Q: What does DFT-r2SCAN give for PtPdRuNb in Pmmm?
A: The bulk modulus is 263 GPa.

Q: What does r2SCAN+rVV10 give for NbAsSe5 in P21/m?
A: The bulk modulus is 34 GPa.